Computed values

the third transition state in the aqueous cleavage of the Si-Ge bond of SiH(GeH3)(OH)-GeH3 (a cluster model of SiGe) by HF, 3 further explicit waters, etchant at 1 mol/L, associative path; at this point: 2 H transfers by B3LYP-D4/C-PCM => Si(central)–Ge(leaving) bond length 4.224 Å, absolute value of the imaginary frequency 1080 cm-1
the reaction SiCl2OC(CH3)(CHC(CH3)(O))* → SiClOC(CH3)(CHC(CH3)(O))* + Cl* on Co/Si-terminated CoSi(100) by RPBE//rev-vdW-DF2 (remark: not checked against measurements) => reaction energy for separately adsorbed reactants and products 0.52 eV